Simulation summary

RuRh5Al6 (No. 71), Sn substituting for Al (next to 6 Rh and 2 Ru), 1 in 12; vdW-DF3-opt1 (remark: doubtful: it includes the strain energy of another functional's geometry); energy of substitution: 1.97 eV
HfIrRhNi (No. 47), neutral Ni antisite on the Ir site, 32-atom cell; r2SCAN+rVV10; density of electronic states g(E) within roughly 0.4 eV on either side of the Fermi level: 0.796 states/eV per atom